Simulation summary

Compound & Symmetry & Case & Theory & Remark & Result \\
\hline
0.5 ML O(3-fold hollow)/W(110)-(2×1) & - & O atom (bonded to 3 W of the surface) of reacted HCOOH (split into CH2O (on W) and O (on W)), coverage 0.88 per nm² & r2SCAN+rVV10 & other products may be lower & length of the shortest bond from oxygen to surface tungsten 2.00 Å; largest O(adsorbate)–W(surface) bond distance 2.08 Å; vertical offset Δz from the highest non-H atom of the pre-adsorption surface 0.1 Å \\
bare Ru(0001) & - & N atom (bonded to 2 C and Zr) of intact adsorbed Zr(NEtMe)4, coverage 0.63 per nm² & r2SCAN ΔSCF on r2SCAN+rVV10 geometries & not checked against measurements & initial-state part of the N 1s shift (relative to N bonded to 2 C and Zr in gaseous Zr(NEtMe)4, after adding the adsorbate-free surface's work function) 1.75 eV \\
amorphous 1:3:6 indium-gallium-zinc oxide & - & O atom (bonded to 1 In, 1 Ga and 1 Zn; 2.95 Å from the defect) at an O vacancy holding two H (charge 0; as two H on metals; the missing O was bonded to 3 In and 1 Zn; nearest metals Zn at 2.3 Å, In at 2.3 Å, In at 2.4 Å, In at 2.5 Å and In at 3.0 Å) & HSE06 on r2SCAN geometries & such values missed their lab check; a learned potential made the glass & C_Q(¹⁷O) 5.03 MHz \\
tetragonal strontium titanate & - & Ni substitutional on Ti, net spin 1 μB at charge -1 and 2 μB at charge -2 & HSE06 + one-dimensional multiphonon theory & one charge is never the lowest (negative U); a lower electronic state was found; depends on the cell's size; may include a distortion of the host itself; depends on where the coupling is taken; such values missed their lab check badly, and real capture can be far faster & σn (direct multiphonon, 300 K, q = -1) 3.6e-18 cm²; σn (direct multiphonon, 150 K, q = -1) 1.3e-18 cm²; σn (direct multiphonon, 450 K, q = -1) 9.7e-18 cm²; electron trapping coefficient at 300 K via direct multiphonon emission, trap charge state -1 prior to capture 4.1e-11 cm³/s; local Arrhenius activation energy of the electron-capture cross-section σn at about 300 K, trap charge -1 before capture 0.06 eV \\
tetragonal lead titanate & #99 & Nb substitutional on Pb & G₀W₀@r2SCAN + r2SCAN relaxation energies & less sure for a partly filled d or f shell; the host's gap is unsure; not converged with the cell's size; not checked against measurements & triple donor level (+3/+2) above Ev 1.96 eV \\
gaseous Li(allyl) & - & name: (allyl)lithium & binary-encounter-Bethe (BEB) theory on Hartree-Fock orbitals with an ωB97M-V threshold & this method missed its lab check & σ_max (total electron-impact ionization) 10.1 Å² \\
α-quartz silica & #154 & Ag substitutional on Si, charge +1, spin 1, about C1 symmetry, nucleus: O with 1 Si at 1.70 Å and 1 Ag at 2.23 Å, with the most spin & HSE06 & a lower, rearranged state exists; may be spin-contaminated & p-orbital spin population in the atom's PAW sphere 0.731 electrons \\
hydroxylated α-Al₂O₃(0001), with 15.3 bridging OH per nm² & - & reaction O-SiH2(NEt2)* + H2O → O-SiH2(OH)* + HNEt2 (co-reactant's ligand exchange; following O-H* + SiH2(NEt2)2 → O-SiH2(NEt2)* + HNEt2; the grafted Si is bonded to one O of the surface), 1.37 nm² cell & r2SCAN+rVV10 & charges from the smooth valence density & atoms-in-molecules (Bader) charge on the reacting silicon in the activated complex 2.89 e; atoms-in-molecules (Bader) charge on the reacting nitrogen in the activated complex -1.41 e; atoms-in-molecules (Bader) charge on the reacting oxygen in the activated complex -1.33 e; atoms-in-molecules (Bader) charge on the reacting hydrogen in the activated complex 0.55 e \\
amorphous 3:1:1 indium-gallium-zinc oxide & - & Ga atom (bonded to 4 O; 3.80 Å from the defect) at an O vacancy holding two H (charge 0; as two H on metals; the missing O was bonded to 4 In; nearest metals In at 2.1 Å, In at 2.2 Å, In at 2.4 Å, In at 2.6 Å and In at 3.8 Å) & r²SCAN & such values missed their lab check; a learned potential made the glass; the structure isn't a minimum in HSE06 & gallium-71 quadrupolar coupling C_Q 24.4 MHz; EFG tensor asymmetry 0.70 \\
reaction Ir(Me-amd)(CO)2* → Ir(CO)2* + Me-amd* on Ir(111) precovered with 5.6 CO per nm² & - & 1.61 nm² cell, Me-amd: N,N'-dimethylacetamidinate & rev-vdW-DF2 & a lower path may have been missed; DFT didn't follow the whole path & breaking Ir-N bond distance at the TS 3.07 Å; magnitude of the TS imaginary frequency with the slab atoms held fixed 122 cm^-1; net Bader charge of the adsorbate at the transition state -0.17 e; ZPE(TS) − ZPE(reactant state) -0.01 eV \\
interstitial H close to the a-SiO₂/(2̄01)-oriented β-Ga₂O₃ interface & - & 1.6 Å into the amorphous SiO2 from interface 2, bonded to 1 O at charge +1, bonded to 1 Ga at charge -1, Fermi level at the VBM of β-Ga2O3, against H2 molecules & HISS & one site in one model; not converged with the cell's size; its depth differs with its charge; not checked against measurements & formation energy of the +1 charge state -4.25 eV \\
Cl_i in an a-HfO₂ stack with TiN(001) electrodes on both sides & - & 2.3 Å from the electrode's outer plane at interface 1, 8.6×10¹³ per cm² & r²SCAN & one site in one model; the defect moves or rebonds away from this site; includes a wider rearrangement of the stack; not checked against measurements & E_f at the electrode's EF (Cl₂ molecule reference) -0.78 eV \\
silicon carbide & #186 & Ge replacing Si at the C-core Frank partial of vacancy type, 4H polytype, Burgers vector 1/4[0001], line along ⟨11-20⟩, fault plane (0001), lowest core structure found, one defect per 12.3 Å of line & HSE06 on r2SCAN geometries & the same calculation in r2SCAN missed its lab check in Si; the clean core has a lower form, which was corrected for; the core shifts or is rebuilt, so it depends on the defects' spacing & dislocation binding energy of the defect with charge 0, positive if attractive 0.33 eV \\
InAlP2 (P-4m2) with Sn on 6.25% of the Al sites (6.8×10²⁰ cm⁻³) & - & ordered alloy, periodic array of neutral dopants, at the undoped r2SCAN lattice, no spin-orbit coupling & r²SCAN & not checked against measurements; its carriers are neither clearly free nor bound & calculated Eg(doped) − Eg(undoped), taken between host-like band edges -0.007 eV \\
Al2O3 on GaN(0001) & - & O atom (bonded to 3 Al at 1.79 to 1.99 Å; 2.6 Å from the defect's centre; 1.6 Å into the amorphous Al2O3 from the interface at the N face (000-1) of GaN) at interstitial H (charge -1; 3.2 Å into the amorphous Al2O3 from the interface at the N face (000-1) of GaN) in a stack & PBEsol ΔSCF on HSE06 geometries & atoms' shifts narrowly missed their lab check; one small model of the interface; the glass has partly ordered; includes a wider rearrangement of the stack & EB(O 1s, with defect) − EB(O 1s, same atom without defect) -0.76 eV; O 1s core-level shift in the initial-state approximation, with respect to the same atom in the absence of the defect -0.78 eV; final-state (screening) contribution to the O 1s binding energy shift relative to the same atom in the defect-free structure 0.02 eV \\
Hf(HBr)(NH)Br(ads) → Hf(NH)Br(ads) + HBr(ads) on mixed-terminated (Hf/N) HfN(100) & - & - & harmonic transition-state theory on rev-vdW-DF2 & this method missed its lab check on barriers; freeing the products takes more than this barrier; a reactant or product has no intact minimum; further bonds break past the saddle & log₁₀ of the forward rate constant kf (s⁻¹) at 200 °C 10.9; log₁₀ of the forward rate constant kf (s⁻¹) at 300 °C 11.1; log₁₀ of the forward rate constant kf (s⁻¹) at 400 °C 11.3 \\
AlSb (F-43m) with Mg on 1.56% of the Al sites (2.7×10²⁰ cm⁻³) & - & periodic array of neutral dopants, at the undoped r2SCAN+rVV10 lattice, no spin-orbit coupling & r²SCAN & not checked against measurements & hole–dopant scattering potential (rms matrix element × cell volume) for states 0.44 Å⁻¹ apart and 0.16 eV from the band edge 47 eV Å³ \\
interstitial H in amorphous In-Mg oxide (In:Mg = 5:1) & - & mean over samples & r2SCAN + transition-state theory & a learned potential made the glass; the activation energy is too high, to judge by measurements on In-Ga-Zn oxides & Ea(D) of the defect (q = +1, 100–400 °C) 1.22 eV \\
ruthenium monosilicide & #221 & Ta substitutional on Ru & optB86b-vdW on r2SCAN geometries & not checked against measurements & heat of solution of tantalum (references: bulk Ta and bulk Ru) 1.70 eV \\
partially F-exchanged Cl–Si(100)-(2×1), one Cl per dimer atom before 3.4 exchanges of Cl for F per nm² & - & one impact of a neutral 25 eV Ar atom, incident along the normal, on a line that passes 1.55 Å from F 1.5 Å above the top and 1.89 Å from Si at the top, slab at 0 K, depths below the host's highest atom, negative above it & r2SCAN molecular dynamics & one trajectory, not a mean & distance between the projectile and the closest atom at time 482.5 fs 3.46 Å \\
amorphous In2O3 & - & O atom (bonded to 3 In; 3.23 Å from the defect) at an O vacancy with one H 2.6 Å away (charge -1; as H on metal; the missing O was bonded to 4 In; the metals nearest to the vacant site are In at 1.8 Å, In at 2.1 Å, In at 2.3 Å, In at 3.0 Å and In at 3.9 Å) & r²SCAN & such values missed their lab check; a learned potential made the glass; it may ionize in a larger cell; metals trap two of the electrons, and in HSE06 such forms are almost never as stable as charge +1 & C_Q(¹⁷O) 3.90 MHz; EFG tensor asymmetry 0.48 \\
reactant complex of the gas-phase abstraction Cu(hfac)(vtms) + CH3 → Cu(Si(CH2)(CH3)2(CHCH2))(hfac) + CH4 & - & doublet; hfac: hexafluoroacetylacetonate, vtms: vinyltrimethylsilane, SiC5H12 & ωB97X-D3(BJ) & - & entropy difference ΔS vs. free reactants (298 K, 1 bar) -139.0 J/(mol K); length of the additional Cu-C bond between the two reactants 1.96 Å; Cu–C Mayer BO (additional inter-reactant bond) 0.98; overall charge on the first reactant's atoms by Hirshfeld (stockholder) partitioning 0.19 e; net spin population on the first reactant fragment 0.66 \\
gallium nitride & - & As–As defect pair (As_N–As_N), net spin 0 μB at charge +2 and 1 μB at charge +1 & HISS & - & mass-weighted structural difference ΔQ = (Σ mi ΔR_i²)^½ between charge states +2 and +1 3.91 amu^½ Å; maximum displacement of any atom between the q = +2 and q = +1 geometries 0.26 Å \\
sinoite (disilicon dinitride oxide) & - & Sc substitutional on Si, net spin 2 μB at charge +1 and 1 μB at charge 0 & DD-r2SCAN & - & donor level (+1/0) above Ev 0.92 eV; donor ionization energy (+1/0) 7.13 eV \\
dissociation of adsorbed Zr(CH₃)I₃ into adsorbed ZrI₃ and CH₃ on the Al-terminated (110) surface of D0₂₃ ZrAl₃ & - & - & optB88-vdW//rev-vdW-DF2 & the same calculation in rev-vdW-DF2 missed its lab check & activation energy from the adsorbed reactant 0.56 eV \\
(0001) surface of β-Si₃N₄ terminated by Cl (6.0 nm⁻²) and NH (6.0 nm⁻²) & - & etch step (*N)2(*NH)SiCl + H2O(g) → (*N)2SiCl(OH)···*NH2 (H2O adding across the Si-N back bond (to *NH)), 1.50 nm² cell & rev-vdW-DF2//r2SCAN+rVV10 & not checked against measurements; other bonds change too; the product isn't quite the equation's & reaction energy ΔEr (product relative to isolated reactants) 0.04 eV \\
neutral aqueous hydrolysis of Si(OH)F₂–OSiH₃ (a cluster mimicking SiO₂) at the Si–O bond & - & 4 further explicit waters, in pure water, associative path & B3LYP-D4/C-PCM & this method missed its lab check & Gibbs free energy increase at 25 °C between the two points that define the ωB97M-V barrier 45.2 kJ/mol \\
the gas-phase dissociation CoCp(CO)(CNMe) → CoCp(CNMe) + CO & - & CNMe: methyl isocyanide & B2GP-PLYP-D3(BJ)//ωB97X-D3(BJ) & not checked against measurements & bond cleavage energy at 0 K 2.36 eV \\
aluminum nitride & - & Sb substitutional on N, charge +3, spin 3/2, about C3v symmetry, nucleus: Al with 4 N at 1.85 to 1.91 Å, 4.93 Å from the atom with the most spin, mean of 6 alike & DD-PBE0 on HSE06 geometries & the ground state is unsure; the isotropic part lacks core polarization & isotropic hyperfine parameter a for ²⁷Al 2.10 MHz; ²⁷Al anisotropic hyperfine constant b (A∥ = a + 2b) 0.69 MHz \\
Ga3-coordinated O that takes the place of an As dangling-bond atom near the interface of HfO₂ deposited on GaAs(110) & - & 1.1 Å into the GaAs from interface 2, the lower (110) face of GaAs against HfO2 & r²SCAN & one site in one model; a metastable level in HSE06; includes a wider rearrangement of the stack; the carrier is trapped on other atoms nearby; the same calculation in HSE06 missed its lab check & trap energy ET − EV for the 0/-1 transition, with respect to the GaAs valence band 0.67 eV \\
amorphous 2:1:1 indium-gallium-zinc oxide & - & Ga atom (bonded to 4 O; 3.73 Å from the defect) at an O vacancy holding one H (charge -1; as H on metal; the missing O was bonded to 1 In, 1 Ga and 1 Zn; nearest metals Ga at 1.5 Å, In at 1.8 Å, Zn at 2.1 Å, In at 3.6 Å and In at 3.6 Å) & r²SCAN & such values missed their lab check; a learned potential made the glass; it may ionize in a larger cell; metals trap two of the electrons, and in HSE06 such forms are almost never as stable as charge +1 & gallium-71 quadrupolar coupling C_Q -16.2 MHz; EFG tensor asymmetry 0.55 \\
neutral aqueous hydrolysis of SiF₃–OSi(OH)₃ (a cluster mimicking SiO₂) at the Si–O bond & - & 2 further explicit waters, in pure water, associative path & DLPNO-CCSD(T)/CBS//B3LYP-D4 plus ωB97M-V/SMD solvation & this method missed its lab check & G_rel of the 3rd intermediate (adduct, T = 25 °C, zero at isolated reactants) 37.1 kJ/mol; ΔG_TS4 relative to the sum of the isolated reactants (Si-O scission, T = 25 °C) 44.4 kJ/mol; G(product complex) − G(separated reactants) at 25 °C 24.1 kJ/mol \\